DFT results

Compound  System  Method  Remark  Nuclear quadrupole coupling constant C_Q of ⁶⁷Zn [MHz]
amorphous InGaZnO4 of low density (4.75 g/cm³)  Zn atom (bonded to 4 O at 1.93 to 2.10 Å), defect-free, quenched sample 8  r2SCAN with semicore states  such values missed their lab check; a learned potential made the glass  28.7